{"compound": "random zinc-blende In0.25Al0.75P alloy", "method": "DFT (r2SCAN)", "average Bader atomic charge of Al [e]": 2.21, "average Bader atomic charge of In [e]": 0.97, "average Bader atomic charge of P [e]": -1.90}
{"compound": "layered hexagonal (held flat) AlN with Si on 18.8% of the cation sites and compensating vacancies on 6.25% of the cation sites", "system": "stress-free, one quasi-random Al36Si9N48 cell", "method": "r²SCAN+rVV10", "mean Bader net atomic charge on aluminum [e]": 2.53, "mean Bader net atomic charge on silicon [e]": 3.16, "mean Bader net atomic charge on nitrogen [e]": -2.49}
{"compound": "Gd-substituted wurtzite AlN (16.7% cation-site substitution)", "system": "(0001) film, +1% biaxial strain, one Al₄₀Gd₈N₄₈ SQS", "method": "r²SCAN+rVV10", "mean Bader net atomic charge on aluminum [e]": 2.49, "mean Bader net atomic charge on gadolinium [e]": 1.88, "mean Bader net atomic charge on nitrogen [e]": -2.38}
{"compound": "Al₀.₆₇Sc₀.₃₃N in the NaCl (B1) structure containing 8.33% lanthanum on the metal sites", "system": "zero pressure, one Al₂₈Sc₁₆La₄N₄₈ SQS", "method": "r²SCAN+rVV10", "mean Bader net atomic charge on aluminum [e]": 2.50, "mean Bader net atomic charge on scandium [e]": 1.89, "mean Bader net atomic charge on lanthanum [e]": 1.77, "mean Bader net atomic charge on nitrogen [e]": -2.24}
{"compound": "layered hexagonal (held flat) Al0.67Sc0.33N with Gd on 12.5% of the cation sites", "system": "stress-free, one quasi-random Al26Sc16Gd6N48 cell", "method": "r²SCAN+rVV10", "mean Bader net atomic charge on aluminum [e]": 2.50, "mean Bader net atomic charge on scandium [e]": 1.88, "mean Bader net atomic charge on gadolinium [e]": 1.85, "mean Bader net atomic charge on nitrogen [e]": -2.21}
{"compound": "tetragonal (P42/nmc) phase of Hf₀.₅Zr₀.₅O₂ doped with Al on 6.25% of cation sites, with 1.56% of the O sites vacant for charge compensation", "system": "lattice-matched to the polar phase's (111) plane under +2% biaxial strain, own minimum-energy orientation, cation disorder from a single Hf₁₅Zr₁₅Al₂O₆₃ SQS", "method": "r²SCAN+rVV10", "remark": "the tetragonal cell is distorted, and is tetragonal only on average", "mean Bader net atomic charge on aluminum [e]": 2.59, "mean Bader net atomic charge on hafnium [e]": 2.72, "mean Bader net atomic charge on zirconium [e]": 2.70, "mean Bader net atomic charge on oxygen [e]": -1.37}
{"compound": "polar orthorhombic (Pca21) HfO2 with Al on 6.25% of the cation sites and Nb on 6.25% of the cation sites", "system": "stress-free, one quasi-random Hf28Al2Nb2O64 cell", "method": "r²SCAN+rVV10", "mean Bader net atomic charge on aluminum [e]": 2.60, "mean Bader net atomic charge on hafnium [e]": 2.73, "mean Bader net atomic charge on niobium [e]": 2.88, "mean Bader net atomic charge on oxygen [e]": -1.37}
{"compound": "wurtzite Al0.75Sc0.25N with Si on 6.25% of the cation sites and compensating vacancies on 2.08% of the cation sites", "system": "(0001) film at -2% biaxial strain, one quasi-random Al32Sc12Si3N48 cell", "method": "r²SCAN+rVV10", "mean Bader net atomic charge on aluminum [e]": 2.50, "mean Bader net atomic charge on scandium [e]": 1.88, "mean Bader net atomic charge on silicon [e]": 3.14, "mean Bader net atomic charge on nitrogen [e]": -2.33}
{"compound": "antipolar orthorhombic (Pbca) HfO2 with Al on 6.25% of the cation sites and compensating vacancies on 1.56% of the O sites, with the dopants filling adjacent cation planes in turn, normal to the polar phase's c axis", "system": "stress-free, Hf30Al2O63 cell", "method": "r²SCAN+rVV10", "mean Bader net atomic charge on aluminum [e]": 2.59, "mean Bader net atomic charge on hafnium [e]": 2.73, "mean Bader net atomic charge on oxygen [e]": -1.38}
{"compound": "AlN in the NaCl (B1) structure containing 8.33% yttrium on the metal sites", "system": "zero pressure, one Al₄₄Y₄N₄₈ SQS", "method": "r²SCAN+rVV10", "mean Bader net atomic charge on aluminum [e]": 2.53, "mean Bader net atomic charge on yttrium [e]": 1.97, "mean Bader net atomic charge on nitrogen [e]": -2.48}
{"compound": "zinc-blende-type AlN alloyed with Mg and V at cation fractions of 4.17% and 2.08%, respectively", "system": "zero pressure, one Al₄₅Mg₂VN₄₈ SQS", "method": "r²SCAN+rVV10", "mean Bader net atomic charge on aluminum [e]": 2.49, "mean Bader net atomic charge on vanadium [e]": 2.00, "mean Bader net atomic charge on magnesium [e]": 1.69, "mean Bader net atomic charge on nitrogen [e]": -2.45}
{"compound": "tetragonal (P42/nmc) HfO₂ co-doped with Al on 12.5% and Ti on 6.25% of the cation sites, with compensating vacancies on 3.12% of the O sites", "system": "zero pressure, one Hf₂₆Al₄Ti₂O₆₂ SQS", "method": "r²SCAN+rVV10", "remark": "the tetragonal cell is distorted, and is tetragonal only on average", "mean Bader net atomic charge on aluminum [e]": 2.58, "mean Bader net atomic charge on hafnium [e]": 2.73, "mean Bader net atomic charge on titanium [e]": 2.34, "mean Bader net atomic charge on oxygen [e]": -1.39}